1. ZnZr2Si (space group C2), Mo replacing Zr (next to 3 Si and 4 Zn), 1 in 14: SOGGA (remark: doubtful: it includes the strain energy of another functional's geometry) energy of substitution 1.35 eV
2. RaIn2P2 (space group P63/mmc), Pb substituting for In, 1 in 12: r²SCAN (remark: doubtful) energy of substitution 1.15 eV
3. CaAgZnSi2 (space group I-4m2), Mg substituting for Ag, 1 in 5: GGA-PBEsol energy of substitution 0.21 eV
4. Mo3Ti2Si3 (space group C2/c), Hf replacing Ti, 1 in 8: WC (remark: doubtful: it includes the strain energy of another functional's geometry) energy of substitution 0.30 eV